Relaxed structures from a DFT study of OH adsorbed on Ir(211) precovered with 1.6 hfac per nm²

They can include metastable forms and reference structures, such as a clean host or a free molecule. Learned potentials proposed many of the starting structures, and made any amorphous part.

A slab (C15F18H4Ir120O7), relaxed in rev-vdW-DF2 with the first 60 atoms held:
164
Lattice="13.643 0 0 -2.7286 13.3674 0 0 0 27.5" pbc="T T F"
Ir 6.822 0 6
Ir -0.273 1.337 6
Ir 6.276 2.674 6
Ir -0.819 4.01 6
Ir 5.73 5.347 6
Ir -1.364 6.684 6
Ir 5.184 8.02 6
Ir -1.91 9.357 6
Ir 4.639 10.694 6
Ir -2.456 12.031 6
Ir 2.183 0.446 6.788
Ir 8.732 1.782 6.788
Ir 1.637 3.119 6.788
Ir 8.186 4.456 6.788
Ir 1.091 5.792 6.788
Ir 7.64 7.129 6.788
Ir 0.546 8.466 6.788
Ir 7.094 9.803 6.788
Ir 0 11.139 6.788
Ir 6.549 12.476 6.788
Ir 11.187 0.891 7.575
Ir 4.093 2.228 7.575
Ir 10.642 3.565 7.575
Ir 3.547 4.901 7.575
Ir 10.096 6.238 7.575
Ir 3.002 7.575 7.575
Ir 9.55 8.912 7.575
Ir 2.456 10.248 7.575
Ir 9.004 11.585 7.575
Ir 1.91 12.922 7.575
Ir 0 0 8.363
Ir 6.549 1.337 8.363
Ir -0.546 2.674 8.363
Ir 6.003 4.01 8.363
Ir -1.091 5.347 8.363
Ir 5.457 6.684 8.363
Ir -1.637 8.02 8.363
Ir 4.912 9.357 8.363
Ir -2.183 10.694 8.363
Ir 4.366 12.031 8.363
Ir 9.004 0.446 9.151
Ir 1.91 1.782 9.151
Ir 8.459 3.119 9.151
Ir 1.364 4.456 9.151
Ir 7.913 5.792 9.151
Ir 0.819 7.129 9.151
Ir 7.367 8.466 9.151
Ir 0.273 9.803 9.151
Ir 6.822 11.139 9.151
Ir -0.273 12.476 9.151
Ir 4.366 0.891 9.938
Ir 10.914 2.228 9.938
Ir 3.82 3.565 9.938
Ir 10.369 4.901 9.938
Ir 3.274 6.238 9.938
Ir 9.823 7.575 9.938
Ir 2.729 8.912 9.938
Ir 9.277 10.248 9.938
Ir 2.183 11.585 9.938
Ir 8.732 12.922 9.938
Ir 13.343 1.332 10.711
Ir 6.24 2.668 10.713
Ir 12.791 4.006 10.718
Ir 5.703 5.341 10.717
Ir 12.254 6.678 10.714
Ir 5.153 8.014 10.716
Ir 11.698 9.352 10.718
Ir 4.611 10.686 10.717
Ir 11.162 12.021 10.718
Ir 4.069 13.36 10.714
Ir 2.163 0.439 11.445
Ir 8.701 1.774 11.455
Ir 1.605 3.113 11.465
Ir 8.153 4.443 11.463
Ir 1.069 5.794 11.461
Ir 7.611 7.126 11.459
Ir 0.513 8.46 11.459
Ir 7.066 9.8 11.456
Ir -0.025 11.129 11.454
Ir 6.532 12.469 11.45
Ir 11.195 0.896 12.269
Ir 4.107 2.225 12.318
Ir 10.655 3.568 12.333
Ir 3.551 4.917 12.287
Ir 10.098 6.242 12.266
Ir 2.998 7.582 12.334
Ir 9.555 8.922 12.33
Ir 2.463 10.245 12.302
Ir 9.016 11.583 12.305
Ir 1.916 12.924 12.264
Ir 0.015 0.014 13.109
Ir 6.558 1.347 13.117
Ir -0.536 2.671 13.109
Ir 6 4.002 13.122
Ir -1.078 5.346 13.136
Ir 5.461 6.692 13.113
Ir 12 8.015 13.123
Ir 4.919 9.354 13.125
Ir -2.165 10.704 13.142
Ir 4.382 12.035 13.12
Ir 8.967 0.439 13.76
Ir 1.928 1.777 13.774
Ir 8.466 3.114 13.785
Ir 1.327 4.45 13.765
Ir 7.848 5.78 13.768
Ir 0.782 7.129 13.782
Ir 7.348 8.459 13.774
Ir 0.228 9.774 13.767
Ir 6.777 11.121 13.764
Ir -0.318 12.478 13.754
Ir 9.73 7.547 14.544
Ir 4.28 0.852 14.566
Ir 10.826 2.201 14.578
Ir 3.767 3.552 14.553
Ir 10.271 4.899 14.552
Ir 3.22 6.229 14.616
Ir 2.66 8.908 14.552
Ir 9.209 10.23 14.557
Ir 2.11 11.579 14.552
Ir 8.676 12.912 14.559
O 10.131 6.253 16.158
O 4.901 0.408 16.422
C 11.937 0.458 16.395
O 11.508 1.743 16.413
O 6.181 5.307 16.434
C 2.591 12.489 16.4
F 0.541 1.261 16.547
O 3.577 3.948 16.491
C 3.118 5.216 16.565
C 4.002 6.366 16.621
O 2.447 9.164 16.603
O 9.023 10.465 16.612
C 1.565 11.418 16.596
C 8.201 12.746 16.615
F 4.818 13.311 16.644
H 9.313 6.096 16.674
C 5.469 6.244 16.749
F 0.884 4.41 16.825
F 5.829 8.628 16.758
F 4.54 11.145 16.793
F -2.491 12.475 16.814
H 0.604 11.838 16.922
C 13.332 0.333 17.02
H 7.243 13.156 16.963
H 3.579 7.248 17.112
C 3.968 12.343 17.053
C 1.852 10.116 17.172
C 8.508 11.445 17.201
C 1.787 5.285 17.326
F 1.232 6.518 17.299
C 6.121 7.489 17.433
F 7.463 7.377 17.498
F 13.245 0.51 18.361
F 0.028 9.29 18.415
F 3.853 12.452 18.4
F 1.991 4.957 18.623
C 1.282 9.788 18.564
F 5.651 7.627 18.695
F 6.765 10.801 18.66
C 8.069 11.18 18.655
F 2.031 8.874 19.199
F 8.794 10.207 19.221
F 1.201 10.893 19.331
F 8.176 12.297 19.402

A slab (C15F18H4Ir120O7), relaxed in rev-vdW-DF2 with the first 60 atoms held:
164
Lattice="13.643 0 0 -2.7286 13.3674 0 0 0 27.5" pbc="T T F"
Ir 6.822 0 6
Ir -0.273 1.337 6
Ir 6.276 2.674 6
Ir -0.819 4.01 6
Ir 5.73 5.347 6
Ir -1.364 6.684 6
Ir 5.184 8.02 6
Ir -1.91 9.357 6
Ir 4.639 10.694 6
Ir -2.456 12.031 6
Ir 2.183 0.446 6.788
Ir 8.732 1.782 6.788
Ir 1.637 3.119 6.788
Ir 8.186 4.456 6.788
Ir 1.091 5.792 6.788
Ir 7.64 7.129 6.788
Ir 0.546 8.466 6.788
Ir 7.094 9.803 6.788
Ir 0 11.139 6.788
Ir 6.549 12.476 6.788
Ir 11.187 0.891 7.575
Ir 4.093 2.228 7.575
Ir 10.642 3.565 7.575
Ir 3.547 4.901 7.575
Ir 10.096 6.238 7.575
Ir 3.002 7.575 7.575
Ir 9.55 8.912 7.575
Ir 2.456 10.248 7.575
Ir 9.004 11.585 7.575
Ir 1.91 12.922 7.575
Ir 0 0 8.363
Ir 6.549 1.337 8.363
Ir -0.546 2.674 8.363
Ir 6.003 4.01 8.363
Ir -1.091 5.347 8.363
Ir 5.457 6.684 8.363
Ir -1.637 8.02 8.363
Ir 4.912 9.357 8.363
Ir -2.183 10.694 8.363
Ir 4.366 12.031 8.363
Ir 9.004 0.446 9.151
Ir 1.91 1.782 9.151
Ir 8.459 3.119 9.151
Ir 1.364 4.456 9.151
Ir 7.913 5.792 9.151
Ir 0.819 7.129 9.151
Ir 7.367 8.466 9.151
Ir 0.273 9.803 9.151
Ir 6.822 11.139 9.151
Ir -0.273 12.476 9.151
Ir 4.366 0.891 9.938
Ir 10.914 2.228 9.938
Ir 3.82 3.565 9.938
Ir 10.369 4.901 9.938
Ir 3.274 6.238 9.938
Ir 9.823 7.575 9.938
Ir 2.729 8.912 9.938
Ir 9.277 10.248 9.938
Ir 2.183 11.585 9.938
Ir 8.732 12.922 9.938
Ir 13.343 1.332 10.711
Ir 6.24 2.668 10.712
Ir 12.791 4.006 10.718
Ir 5.703 5.341 10.717
Ir 12.254 6.678 10.714
Ir 5.153 8.014 10.716
Ir 11.698 9.352 10.718
Ir 4.611 10.686 10.717
Ir 11.162 12.021 10.718
Ir 4.069 13.36 10.714
Ir 2.163 0.439 11.445
Ir 8.701 1.773 11.455
Ir 1.606 3.113 11.465
Ir 8.153 4.443 11.463
Ir 1.069 5.794 11.461
Ir 7.611 7.126 11.459
Ir 0.514 8.46 11.459
Ir 7.066 9.8 11.456
Ir -0.025 11.129 11.454
Ir 6.532 12.469 11.45
Ir 11.195 0.896 12.269
Ir 4.107 2.225 12.318
Ir 10.656 3.568 12.333
Ir 3.551 4.917 12.287
Ir 10.099 6.242 12.266
Ir 2.998 7.582 12.334
Ir 9.556 8.922 12.33
Ir 2.463 10.245 12.302
Ir 9.016 11.583 12.305
Ir 1.916 12.924 12.264
Ir 0.015 0.014 13.109
Ir 6.559 1.347 13.116
Ir -0.536 2.671 13.109
Ir 6 4.002 13.122
Ir -1.077 5.346 13.136
Ir 5.461 6.692 13.112
Ir 12.001 8.015 13.123
Ir 4.92 9.354 13.124
Ir -2.165 10.703 13.142
Ir 4.383 12.036 13.119
Ir 8.967 0.439 13.759
Ir 1.929 1.778 13.774
Ir 8.466 3.113 13.785
Ir 1.328 4.45 13.766
Ir 7.848 5.78 13.768
Ir 0.783 7.128 13.782
Ir 7.348 8.459 13.774
Ir 0.228 9.774 13.768
Ir 6.777 11.121 13.764
Ir -0.317 12.477 13.754
Ir 9.731 7.546 14.544
Ir 4.28 0.851 14.566
Ir 10.826 2.201 14.577
Ir 3.767 3.551 14.552
Ir 10.271 4.899 14.552
Ir 3.223 6.23 14.616
Ir 2.66 8.908 14.552
Ir 9.209 10.23 14.557
Ir 2.111 11.578 14.553
Ir 8.675 12.912 14.559
O 10.126 6.252 16.158
O 4.899 0.41 16.423
C 11.936 0.458 16.395
O 11.506 1.743 16.413
O 6.199 5.317 16.427
C 2.593 12.492 16.399
F 0.539 1.262 16.546
O 3.594 3.948 16.491
C 3.134 5.216 16.566
C 4.016 6.368 16.618
O 2.458 9.164 16.604
O 9.022 10.464 16.611
C 1.573 11.417 16.598
C 8.2 12.746 16.615
F 4.821 13.319 16.632
H 9.306 6.094 16.671
C 5.484 6.252 16.742
F 5.83 8.639 16.75
F 0.897 4.416 16.827
F 4.544 11.153 16.79
F -2.492 12.475 16.813
H 0.611 11.833 16.926
C 13.331 0.333 17.02
C 3.973 12.351 17.048
H 7.242 13.155 16.963
H 3.592 7.249 17.11
C 1.871 10.118 17.177
C 8.508 11.445 17.2
C 1.806 5.283 17.332
F 1.255 6.518 17.319
C 6.131 7.501 17.422
F 7.474 7.397 17.48
F 13.245 0.511 18.361
F 3.863 12.466 18.395
F 0.08 9.288 18.468
F 2.014 4.942 18.626
C 1.332 9.799 18.584
F 5.668 7.635 18.686
F 6.757 10.824 18.661
C 8.067 11.18 18.655
F 2.104 8.899 19.211
F 8.777 10.192 19.214
F 1.258 10.912 19.34
F 8.195 12.291 19.406

A slab (C15F18H4Ir120O7), relaxed in rev-vdW-DF2 with the first 60 atoms held:
164
Lattice="13.643 0 0 -2.7286 13.3674 0 0 0 27.5" pbc="T T F"
Ir 6.822 0 6
Ir -0.273 1.337 6
Ir 6.276 2.674 6
Ir -0.819 4.01 6
Ir 5.73 5.347 6
Ir -1.364 6.684 6
Ir 5.184 8.02 6
Ir -1.91 9.357 6
Ir 4.639 10.694 6
Ir -2.456 12.031 6
Ir 2.183 0.446 6.788
Ir 8.732 1.782 6.788
Ir 1.637 3.119 6.788
Ir 8.186 4.456 6.788
Ir 1.091 5.792 6.788
Ir 7.64 7.129 6.788
Ir 0.546 8.466 6.788
Ir 7.094 9.803 6.788
Ir 0 11.139 6.788
Ir 6.549 12.476 6.788
Ir 11.187 0.891 7.575
Ir 4.093 2.228 7.575
Ir 10.642 3.565 7.575
Ir 3.547 4.901 7.575
Ir 10.096 6.238 7.575
Ir 3.002 7.575 7.575
Ir 9.55 8.912 7.575
Ir 2.456 10.248 7.575
Ir 9.004 11.585 7.575
Ir 1.91 12.922 7.575
Ir 0 0 8.363
Ir 6.549 1.337 8.363
Ir -0.546 2.674 8.363
Ir 6.003 4.01 8.363
Ir -1.091 5.347 8.363
Ir 5.457 6.684 8.363
Ir -1.637 8.02 8.363
Ir 4.912 9.357 8.363
Ir -2.183 10.694 8.363
Ir 4.366 12.031 8.363
Ir 9.004 0.446 9.151
Ir 1.91 1.782 9.151
Ir 8.459 3.119 9.151
Ir 1.364 4.456 9.151
Ir 7.913 5.792 9.151
Ir 0.819 7.129 9.151
Ir 7.367 8.466 9.151
Ir 0.273 9.803 9.151
Ir 6.822 11.139 9.151
Ir -0.273 12.476 9.151
Ir 4.366 0.891 9.938
Ir 10.914 2.228 9.938
Ir 3.82 3.565 9.938
Ir 10.369 4.901 9.938
Ir 3.274 6.238 9.938
Ir 9.823 7.575 9.938
Ir 2.729 8.912 9.938
Ir 9.277 10.248 9.938
Ir 2.183 11.585 9.938
Ir 8.732 12.922 9.938
Ir 13.344 1.333 10.711
Ir 6.244 2.669 10.709
Ir 12.793 4.005 10.716
Ir 5.708 5.339 10.718
Ir 12.257 6.68 10.709
Ir 5.149 8.013 10.719
Ir 11.698 9.354 10.716
Ir 4.611 10.686 10.718
Ir 11.163 12.021 10.714
Ir 4.068 13.359 10.715
Ir 2.164 0.45 11.447
Ir 6.533 12.468 11.45
Ir 8.698 1.774 11.454
Ir 1.606 3.122 11.492
Ir 8.165 4.446 11.453
Ir 1.072 5.775 11.49
Ir 7.611 7.129 11.455
Ir 0.517 8.453 11.46
Ir 7.064 9.799 11.46
Ir -0.024 11.131 11.454
Ir 11.191 0.895 12.267
Ir 4.107 2.23 12.32
Ir 10.654 3.569 12.33
Ir 3.553 4.903 12.281
Ir 10.101 6.246 12.263
Ir 2.999 7.581 12.34
Ir 9.55 8.926 12.329
Ir 2.461 10.249 12.304
Ir 9.017 11.588 12.303
Ir 1.914 12.926 12.266
Ir 0.01 0.006 13.105
Ir 6.557 1.351 13.111
Ir -0.545 2.665 13.097
Ir 6.03 4.011 13.112
Ir 12.544 5.358 13.099
Ir 5.46 6.693 13.092
Ir 11.988 8.029 13.112
Ir 4.917 9.351 13.134
Ir -2.167 10.702 13.142
Ir 4.383 12.037 13.118
Ir 8.965 0.441 13.758
Ir 1.913 1.751 13.775
Ir 8.47 3.117 13.782
Ir 1.317 4.454 13.803
Ir 7.857 5.787 13.759
Ir 0.793 7.153 13.776
Ir 7.349 8.458 13.781
Ir 0.225 9.777 13.768
Ir 6.776 11.122 13.763
Ir -0.318 12.484 13.755
Ir 9.732 7.552 14.547
Ir 4.277 0.861 14.564
Ir 10.832 2.205 14.577
Ir 3.85 3.549 14.572
Ir 10.281 4.898 14.551
Ir 2.651 8.915 14.572
Ir 9.21 10.234 14.558
Ir 2.116 11.582 14.551
Ir 8.67 12.917 14.551
Ir 3.143 6.231 14.664
O 0.983 4.556 15.783
O 4.667 5.952 16.043
O 10.209 6.267 16.148
C 2.118 5.122 16.282
O 4.885 0.416 16.424
C 11.926 0.444 16.389
O 11.525 1.736 16.406
C 4.543 4.682 16.426
C 2.583 12.499 16.407
C 3.227 4.113 16.531
F 0.534 1.216 16.619
O 2.423 9.174 16.634
O 8.958 10.475 16.603
C 1.559 11.432 16.583
C 8.15 12.763 16.604
F 4.809 13.327 16.614
F 6.912 4.485 16.71
H 9.432 6.102 16.719
F -2.526 12.427 16.815
F 4.536 11.168 16.859
H 0.589 11.849 16.888
H 7.206 13.211 16.936
C 13.303 0.281 17.044
C 3.96 12.375 17.066
H 3.023 3.264 17.194
F 0.804 6.882 17.242
C 1.845 10.139 17.186
C 8.39 11.446 17.168
C 5.711 4.184 17.268
F 5.663 2.857 17.469
C 1.739 5.946 17.525
F 2.806 6.552 18.079
F 13.182 0.42 18.388
F 3.846 12.544 18.405
F 5.674 4.793 18.48
F 1.208 5.121 18.467
F -0.012 9.524 18.498
F 7.09 10.009 18.548
C 1.289 9.898 18.605
C 7.862 11.114 18.579
F 7.129 12.127 19.085
F 1.961 8.952 19.263
F 1.329 11.041 19.326
F 8.901 10.883 19.41

A slab (C15F18H4Ir120O7), relaxed in rev-vdW-DF2 with the first 60 atoms held:
164
Lattice="13.643 0 0 -2.7286 13.3674 0 0 0 27.5" pbc="T T F"
Ir 6.822 0 6
Ir -0.273 1.337 6
Ir 6.276 2.674 6
Ir -0.819 4.01 6
Ir 5.73 5.347 6
Ir -1.364 6.684 6
Ir 5.184 8.02 6
Ir -1.91 9.357 6
Ir 4.639 10.694 6
Ir -2.456 12.031 6
Ir 2.183 0.446 6.788
Ir 8.732 1.782 6.788
Ir 1.637 3.119 6.788
Ir 8.186 4.456 6.788
Ir 1.091 5.792 6.788
Ir 7.64 7.129 6.788
Ir 0.546 8.466 6.788
Ir 7.094 9.803 6.788
Ir 0 11.139 6.788
Ir 6.549 12.476 6.788
Ir 11.187 0.891 7.575
Ir 4.093 2.228 7.575
Ir 10.642 3.565 7.575
Ir 3.547 4.901 7.575
Ir 10.096 6.238 7.575
Ir 3.002 7.575 7.575
Ir 9.55 8.912 7.575
Ir 2.456 10.248 7.575
Ir 9.004 11.585 7.575
Ir 1.91 12.922 7.575
Ir 0 0 8.363
Ir 6.549 1.337 8.363
Ir -0.546 2.674 8.363
Ir 6.003 4.01 8.363
Ir -1.091 5.347 8.363
Ir 5.457 6.684 8.363
Ir -1.637 8.02 8.363
Ir 4.912 9.357 8.363
Ir -2.183 10.694 8.363
Ir 4.366 12.031 8.363
Ir 9.004 0.446 9.151
Ir 1.91 1.782 9.151
Ir 8.459 3.119 9.151
Ir 1.364 4.456 9.151
Ir 7.913 5.792 9.151
Ir 0.819 7.129 9.151
Ir 7.367 8.466 9.151
Ir 0.273 9.803 9.151
Ir 6.822 11.139 9.151
Ir -0.273 12.476 9.151
Ir 4.366 0.891 9.938
Ir 10.914 2.228 9.938
Ir 3.82 3.565 9.938
Ir 10.369 4.901 9.938
Ir 3.274 6.238 9.938
Ir 9.823 7.575 9.938
Ir 2.729 8.912 9.938
Ir 9.277 10.248 9.938
Ir 2.183 11.585 9.938
Ir 8.732 12.922 9.938
Ir 13.348 1.332 10.714
Ir 6.247 2.664 10.716
Ir 12.792 4.004 10.716
Ir 5.696 5.342 10.719
Ir 12.253 6.674 10.718
Ir 5.161 8.013 10.719
Ir 11.709 9.347 10.712
Ir 4.611 10.688 10.715
Ir 11.151 12.027 10.716
Ir 4.06 13.363 10.719
Ir 0.528 8.456 11.448
Ir 7.072 9.797 11.448
Ir 2.16 0.432 11.462
Ir 8.709 1.78 11.456
Ir 1.607 3.116 11.451
Ir 8.149 4.449 11.46
Ir 1.064 5.787 11.457
Ir 7.616 7.121 11.453
Ir -0.038 11.135 11.462
Ir 6.514 12.464 11.461
Ir 11.191 0.895 12.261
Ir 4.096 2.231 12.28
Ir 10.648 3.581 12.33
Ir 3.551 4.917 12.327
Ir 10.102 6.235 12.3
Ir 3.012 7.577 12.299
Ir 9.554 8.915 12.267
Ir 2.459 10.256 12.268
Ir 9.021 11.585 12.325
Ir 1.919 12.925 12.334
Ir 6.562 1.347 13.126
Ir -0.538 2.675 13.13
Ir 5.998 4.006 13.113
Ir -1.082 5.341 13.131
Ir 5.474 6.693 13.144
Ir -1.623 8.019 13.122
Ir 4.922 9.372 13.112
Ir 11.456 10.69 13.11
Ir 4.376 12.032 13.116
Ir -2.71 13.366 13.128
Ir 8.952 0.437 13.769
Ir 1.871 1.784 13.753
Ir 8.447 3.104 13.778
Ir 1.355 4.447 13.779
Ir 7.868 5.767 13.764
Ir 0.77 7.108 13.76
Ir 7.319 8.469 13.757
Ir 0.229 9.791 13.757
Ir 6.838 11.141 13.783
Ir -0.282 12.443 13.796
Ir 10.839 2.211 14.542
Ir 8.655 12.912 14.546
Ir 4.302 0.879 14.591
Ir 3.733 3.535 14.56
Ir 10.3 4.883 14.561
Ir 3.204 6.237 14.551
Ir 9.746 7.566 14.551
Ir 2.661 8.897 14.559
Ir 9.189 10.223 14.578
Ir 2.104 11.528 14.56
O 11.401 0.929 16.116
C 10.21 8.448 16.413
O 9.805 9.742 16.431
C 3.132 9.797 16.417
O 2.694 11.081 16.437
H 12.303 1.091 16.464
C 4.607 1.905 16.528
O 4.102 3.161 16.484
F 6.814 2.827 16.607
O 9.993 5.113 16.605
O 2.965 6.439 16.595
C 9.165 7.396 16.589
C 2.122 8.713 16.601
F 5.366 10.612 16.636
O -1.099 13.079 16.557
C 3.786 0.72 16.657
F -1.197 9.237 16.655
C 2.321 0.654 16.91
F 12.135 7.081 16.875
H 8.203 7.832 16.891
F 5.072 8.454 16.864
H 1.154 9.121 16.915
F 6.62 0.677 16.979
F 1.262 2.825 16.975
C 6.015 1.875 17.135
C 9.386 6.071 17.146
C 11.576 8.296 17.087
C 4.51 9.67 17.074
H 1.561 13.197 17.06
C 2.399 7.402 17.172
C 1.622 1.776 17.754
F 0.493 1.289 18.31
F 7.354 5.667 18.265
F 11.448 8.452 18.427
F 4.383 9.827 18.417
F 5.927 2.118 18.467
C 8.692 5.752 18.485
F 1.167 5.953 18.599
C 1.918 7.072 18.599
F 2.424 2.221 18.737
F 9.113 4.598 19.009
F 1.178 8.078 19.112
F 8.901 6.742 19.38
F 2.98 6.872 19.405
